{"compound": "In2Al4As5Sb", "space_group": "P3m1", "method": "HSE06", "mean atomic volume [Å³/atom]": 25.7}